DFT results

We ran rev-vdW-DF2 on SiH3SiH2SiH2(ads) on Si-terminated t-WSi2(112) with preadsorbed Si (14.5 nm⁻²) (simulation cell of 1.24 nm² in the surface plane) (remark: an adsorbed state may be short-lived; the search may have missed a lower arrangement of the layer) and found that its shortest bond from adsorbate Si to surface Si is 2.35 Å, its longest Si-H bond length within the adsorbate is 1.50 Å and its Si-Si bond length within the adsorbate is 2.35 Å.
When (Mg, W) co-doped layered hexagonal AlN with 12.5% Mg and 4.17% W on the cation sites, layers held flat (zero external stress, random alloy modelled by one Al40Mg6W2N48 SQS) is calculated with DFT-r2SCAN (remark: not checked against measurements), the energy relative to the wurtzite phase is 139.2 meV per formula unit.
When the recoil ejection of As from the surface of pristine InAs(110) (T = 0 K, cell area A = 1.57 nm², outward recoil ⊥ surface, outermost As bound to 3 substrate In atoms) is calculated with r²SCAN molecular dynamics (remark: not checked against measurements), the threshold recoil energy is 6.51 eV and the ratio of the threshold recoil energy to the frozen-atom removal energy is 1.29.
When an O atom (bonded to 2 Si at 1.63 Å and 1 La at 2.71 Å; bonded to the added La; 4.5 Å into the amorphous SiO2 from the electrode's outer plane) at La on Si's site (3.0 Å into the amorphous SiO2 from the electrode's outer plane) in a stack of amorphous SiO2 sandwiched between W(110) electrodes with 1.8 additional O atoms/nm² is calculated with LAK ΔSCF on r²SCAN geometries (remark: atoms' shifts narrowly missed their lab check; one small model of the interface; the stack has a lower, rebuilt form; includes a wider rearrangement of the stack; atoms move off their sites; the oxide's binding energies are probably too high), the core-level O 1s binding energy (from the Fermi level, calibrated to one measured line) is 533.53 eV.
We ran rev-vdW-DF2 on the band of the antisymmetric C-H stretch of CH3 bonded to three Ru (2 modes per cell) at the reacting site after the step InMe3 → InMe2* + Me* on bare (0001)-oriented Ru (lateral cell size 1.0 nm²) (remark: such values missed their lab check in r2SCAN+rVV10; the product may have lower forms) and found that its harmonic wavenumber (intensity-weighted mean) is 2761 cm-1.
We ran DFT-r2SCAN on an O atom (bonded to 1 In and 2 Ga; 3.12 Å from the defect) at an O vacancy with one H 3.7 Å away (charge -1; as H on metal; the missing O was bonded to 2 Ga and 1 Zn; the metals nearest to the vacant site are Zn at 1.4 Å, In at 1.9 Å, Zn at 2.3 Å, Ga at 3.0 Å and Zn at 3.3 Å) in amorphous In-Ga-Zn oxide (In:Ga:Zn = 1:1:2) (remark: such values missed their lab check; a learned potential made the glass; metals trap two of the electrons, and in HSE06 such forms are almost never as stable as charge +1) and found that its quadrupole coupling C_Q of ¹⁷O is 4.95 MHz and its field-gradient asymmetry η is 0.41.
We ran HISS on In interstitial near the amorphous Al2O3/amorphous InGaZn4O7 interface (4.6 Å into the amorphous Al2O3 from interface 1, bonded to 5 O at charge +3, bonded to 1 Al + 3 O at charge +1, Fermi level at the VBM of amorphous InGaZn4O7, against tetragonal In) (remark: one site in one model; includes a wider rearrangement of the stack; not converged with the cell's size; a hybrid's energy for a metal is a doubtful reference; not checked against measurements) and found that its formation energy (charge +3) is -8.31 eV.
We ran r²SCAN-D4//ωB97X-D3(BJ) on the gas-phase ion-pair formation e⁻ + Cu(OH)(iPr-amd) → Cu(OH)⁻ + iPr-amd⁺ (rearranged) + e⁻ (iPr-amd: N,N'-diisopropylacetamidinato) (remark: not checked against measurements) and found that its thermochemical threshold energy at 0 K is 7.60 eV.